DFT results

Compound & Functional & Remark & Trap level Et − Ev (1−/0) [eV] & Trap depth Ec − Et (1−/0) [eV] & Defect level ε(0/-1) with respect to the vacuum level [eV] \\
\hline
Cr_Zr point defect in suspended monolayer 1T-ZrS₂ & r2SCAN+rVV10 & a shallow level, mostly set by the cell's size; depends on the cell's size; one charge is never the lowest in HSE06 (negative U); such values missed their lab check & 0.20 & 1.34 & -6.60 \\